{"formula": "one molecule of N₂ on a freestanding graphene monolayer missing two fused six-membered rings (10 atoms), with one hydrogen atom on each of the 8 pore-edge atoms", "case": "activated complex for permeation", "xc": "r2SCAN+rVV10", "harmonic wavenumber of the guest with the sheet held still (highest mode) [cm-1]": 2451, "harmonic wavenumber of the guest with the sheet held still (2nd highest mode) [cm-1]": 167, "harmonic wavenumber of the guest with the sheet held still (3rd highest mode) [cm-1]": 115}
{"formula": "one N2 molecule on free-standing monolayer h-BN with a ten-atom hole (two fused rings) whose 8 rim atoms each carry one H", "case": "TS geometry for translocation, relaxed defect not the same on both sides, one termed the upper side", "xc": "r2SCAN+rVV10", "harmonic wavenumber of the guest with the sheet held still (highest mode) [cm-1]": 2460, "harmonic wavenumber of the guest with the sheet held still (2nd highest mode) [cm-1]": 154}